## CaHgSn [P63mc], Ca migration by the interstitial mechanism, path: the easiest that leads in all three directions
r²SCAN on a learned potential's paths results
3D migration barrier: 2.75 eV

## Sr3ZnPtO6 [R-3c, No. 167], Zn on the Pt site (Zn_Pt), defect formation energy minimized over growth conditions
r²SCAN with HSE06 band edges results
remark: further charges may be stable
defect formation energy at the valence band maximum (q = -1): 2.81 eV
defect formation energy at the valence band maximum (q = -2): 4.13 eV

## AgCuCdSiTe4 [I-4], Al on Si's site, in the growth that favours it most
r²SCAN+rVV10 with HSE06 band edges results
defect formation energy at the valence band maximum (q = 0): 0.68 eV
defect formation energy at the valence band maximum (q = -1): 0.71 eV

## La6SCl8 [R-3]
r²SCAN+rVV10 results
exfoliation energy (E_exf): 14.2 meV Å⁻²
energy cost per atom of exfoliating a layer: 42 meV per atom
monolayer DOS at EF: 0.48 per eV per atom
work function of the layer: 3.83 eV
layer thickness between outermost atomic planes: 6.61 Å

## Al5C3N [P63/mmc, No. 194], neutral Al vacancy (V_Al), Wyckoff position 4f (1/3, 2/3, 0.05), Al-rich conditions
DFT (r2SCAN) results
ΔEf: 4.55 eV

## YF3 [P63/m, No. 176], native F interstitial (F_i)
r²SCAN with HSE06 band edges results
luminescence band width at 300 K for capture of an electron by the defect with charge 0: 0.90 eV

## NixMn1−xTiO3 (x = 0.5) [R-3, No. 148], random solid solution
r²SCAN+U results
formation energy per atom: -2.65 eV/atom

## Ca2ZnN2 [I4/mmm], O on N's site, in the growth that favours it most
r²SCAN with HSE06 band edges results
defect formation energy at the valence band maximum (q = +1): 0.01 eV